First-principles data

Formula  Symmetry  Theory  Remark  Result
La6Sn3O2  I4/mmm  DFT (LDA)  -  electronic DOS in a window of about ±0.4 eV centered on the Fermi energy 0.589 states/eV per atom
Ru2CoPtNi2Al6  I4mm  SCAN  doubtful: it includes the strain energy of another functional's geometry  heat of formation -0.93 eV per atom
LaPdCu2  R3m  r2SCAN+D3(BJ)-ATM  -  electronic DOS in a window of about ±0.2 eV centered on the Fermi energy 0.473 states/eV per atom; average Fermi velocity 4.452 10⁵ m/s
NaAgCl2  P-4m2  DFT-PBEsol  doubtful  unit-cell edge length a 4.404 Å; c-axis lattice parameter 5.587 Å